According to PET-OMat-S (machine-learned potential), AlAu2Cu2InTi2 (#115) has an incompressibility of 125 GPa. According to GAM, CuInZr (#216) has an incompressibility of 81 GPa. At the PET-OMat-S (machine-learned potential) level, B4InN5 (#44) shows an incompressibility of 290 GPa. According to PET-OMAD-S (machine-learned potential), AuInSn (F-43m) has an incompressibility of 67 GPa. At the LDA level, zinc blende GeSi (#216) (4.5 GPa) shows an incompressibility of 104 GPa. At the EAM (force field) level, MgPdPtTi (#216) shows an incompressibility of 154 GPa. According to r²SCAN, PRhS (#198) has an incompressibility of 173 GPa. At the SevenNet-0 (machine-learned potential) level, Ti4Zn3 (#191) shows an incompressibility of 112 GPa.